Computed values

[r2SCAN] TaNbW2 (P4/mmm): lowest optical phonon at the zone centre (negative if imaginary) = 143.4 cm⁻¹
[PBEsol] B3 AlP: formation energy = -0.6 eV per atom [measured: formation enthalpy = -166.5 kJ/mol (single crystal, 298 K)]
[PBEsol] ordered Hg0.5Mg0.5S (P3m1, No. 156) (remark: without LO-TO splitting): highest zone-center phonon frequency = 328 cm⁻¹
[PET-MAD-S 1.6 (machine-learned potential)] β-N3Na: volume = 14 Å³ per atom
[r2SCAN+D3(BJ)] ordered KLiTe0.5S0.5 (Imma, No. 74): theoretical band gap = 3.3 eV
[PBEsol] Cr3Si (Pm-3n, No. 223): Poisson's ratio (Hill average) = 0.242, longitudinal speed of sound in a polycrystal = 8.466 km/s, transverse speed of sound in a polycrystal = 4.941 km/s, elastic Debye temperature = 731.0 K [measured: Poisson's ratio = 0.286; Cr3Si (Pm-3n): Debye temperature = 439 K (film, Bloch-Grüneisen fit with parallel resistor, resistivity fit)]
[rev-vdW-DF2] In2Se4Zn (I-4, No. 82): formation energy = -0.6 eV per atom
[PET-OMAD-S (machine-learned potential)] BeO (P42/mnm): elastic Debye temperature = 1083 K [measured: BeO (P63mc): Debye temperature = 1200 K (calorimetric, from low-temperature specific heat)]